Calculated properties

According to DFT-PBEsol, neutral Va_Mo (site 3 of 3) in TaW3Mo3N7 (Cm) (42-atom cell, from the pure elements) has a formation energy of -1.03 eV.

According to PET-OMat-S (machine-learned potential), neutral Va_Ru in Ru2GeSn (P4/mmm) (32-atom cell, from the pure elements) has a formation energy of 0.65 eV.

At the DFT (LDA) level, neutral O_i in SnS (P21/m) (32-atom cell, Sn-rich) (remark: doubtful: it includes the strain energy of another functional's geometry) shows a formation energy of -1.34 eV.

According to rVV10, neutral Va_Ga (site 3 of 4) in Ga4TeSe3 (Pmn21) (32-atom cell, from the pure elements) (remark: doubtful) has a formation energy of 2.06 eV.

At the SOGGA level, neutral Va_S (site 3 of 8) in MgCd4Zn3S8 (Pm) (32-atom cell, from the pure elements) (remark: doubtful: it includes the strain energy of another functional's geometry) shows a formation energy of 3.40 eV.

At the DFT (LDA) level, neutral Sn_Pt in NbSnPt2S8 (C2/m) (24-atom cell, from the pure elements) (remark: doubtful: it includes the strain energy of another functional's geometry) shows a formation energy of -0.27 eV.

According to PET-OMat-S (machine-learned potential), neutral Mn_Ga in Ti2MnRh2CuGa2 (P-4m2) (32-atom cell, from the pure elements) has a formation energy of 1.24 eV.

According to DFT-PBEsol, a neutral In vacancy (site 1 of 5) in In5AlNP5 (Cm) (24-atom cell, from the pure elements) (remark: doubtful: it relaxed to a cell whose proportions differ from the given one's by over 8%) has a formation energy of 4.23 eV.

According to DFT-PBEsol, neutral Va_P (next to 4 Hf and 5 Ti) in HfTi3P2 (I4mm) (30-atom cell, from the pure elements) has a formation energy of 5.12 eV.

At the AM05 level, neutral Va_In in NiAuIn4 (P4/mmm) (24-atom cell, from the pure elements) (remark: doubtful: it includes the strain energy of another functional's geometry) shows a formation energy of 1.61 eV.

According to vdW-DF3-opt2, a neutral As-on-Al antisite in In3AlAs4 (I-42m) (40-atom cell, from the pure elements) (remark: doubtful: it includes the strain energy of another functional's geometry) has a formation energy of 2.17 eV.

According to hybrid DFT (HSE06), neutral Hf_Ti (site 2 of 2) in HfTi2N3 (P-1) (24-atom cell, from the pure elements) (remark: doubtful: it includes the strain energy of another functional's geometry) has a formation energy of 0.21 eV.

According to hybrid DFT (HSE06), neutral Bi_Te (site 1 of 2) in Y4BiTe3 (I4/mmm) (40-atom cell, from the pure elements) (remark: doubtful: it includes the strain energy of another functional's geometry) has a formation energy of 0.61 eV.

At the DFT (r2SCAN) level, neutral Ge_C in Lu5Ge3C (P63/mcm) (36-atom cell, from the pure elements) shows a formation energy of 0.35 eV.

According to PET-OMAD-S (machine-learned potential), neutral Va_Au (next to 8 Ag and 4 Sn) in Au3Ag4Sn2 (C2/m) (36-atom cell, from the pure elements) has a formation energy of 0.57 eV.

At the DFT-PBEsol level, neutral Va_Se in MgZn3Se4 (P-43m) (32-atom cell, from the pure elements) shows a formation energy of 3.53 eV.

According to vdW-DF2, neutral Se_i in Zn5S2SeTe2 (I-4m2) (30-atom cell, from the pure elements) (remark: doubtful: it includes the strain energy of another functional's geometry) has a formation energy of 2.75 eV.

According to DFT (r2SCAN), neutral Va_Cd (site 4 of 5) in Cd5ZnS3Se3 (Cm) (24-atom cell, from the pure elements) has a formation energy of 4.24 eV.

According to PET-OMat-S (machine-learned potential), neutral Va_Te in CuAlSeTe (I212121) (32-atom cell, from the pure elements) has a formation energy of 2.64 eV.

According to PET-OMAD-S (machine-learned potential), a neutral Ir interstitial in Y2IrRh3Ge4 (P-4m2) (30-atom cell, from the pure elements) has a formation energy of 2.50 eV.

At the DFT-PBEsol level, neutral Va_Zn in Mg4CdZnO6 (C2/m) (48-atom cell, from the pure elements) shows a formation energy of 4.70 eV.

According to DFT-PBEsol, neutral Va_N (site 3 of 5) in TaWMo3N5 (P3m1) (40-atom cell, from the pure elements) (remark: doubtful) has a formation energy of 2.33 eV.

At the DFT-PBEsol level, a neutral Pd-on-Br antisite in K5PdO2Br (P4/mmm) (36-atom cell, from the pure elements) shows a formation energy of 4.48 eV.

According to DFT (r2SCAN), neutral Cu_i in FrAgF5 (C2/m) (28-atom cell, from the pure elements) (remark: doubtful) has a formation energy of -1.98 eV.